Calculated properties

Formula; Space group; System; Functional; Remark; Formation energy [eV/atom]; measured
Al5Cu2Nb2Rh5; P4mm, #99; -; SevenNet-0 (machine-learned potential); -; -0.7; -
Mo2GeSi3; Amm2; -; GGA-PBEsol; -; -0.5; -
In4S3Te3; Cm, #8; free-standing 2D crystal, layer count 1; PBE+D3(BJ); -; -0.4; -
alpha-manganese(II) telluride; P6_3/mmc, #194; -; GGA-PBE; "not the ground state; doubtful"; -0.1; formation enthalpy -26.6 kcal/mol (298 K, calorimetry)